Formula & Symmetry & Method & Remark & Result \\
\hline
AlCoFe$_{7}$Nb$_{3}$ & P3m1 & r2SCAN & metallic, and in good metals electrons carry most of the heat & bulk over shear modulus 2.04; longitudinal sound speed 6.06 km/s; transverse sound speed 3.30 km/s; mean sound speed 3.68 km/s; Debye temperature 462 K; minimum lattice thermal conductivity 1.3 W/(m K) \\
Ag$_{3}$Bi$_{2}$Cs$_{3}$ & R$\bar{3}$m & r²SCAN+rVV10 & - & mean Bader charge (Cs) 0.70 e; mean Bader charge (Ag) -0.23 e; mean Bader charge (Bi) -0.71 e \\